Calculated properties

Task: estimate the HSE06 result for InGaSSe2 in Cc (-1% (010) biaxial strain).
Answer: calculated smallest direct gap 2.123 eV

Task: estimate the DD-PBE0 result for Y2O2Te in P-3m1.
Answer: calculated smallest direct gap 1.724 eV